Calculated properties

RePtSb [F-43m], fixed MnPtSb cell by DFT-LDA -> magnetic moment per atom 0.21 μB/atom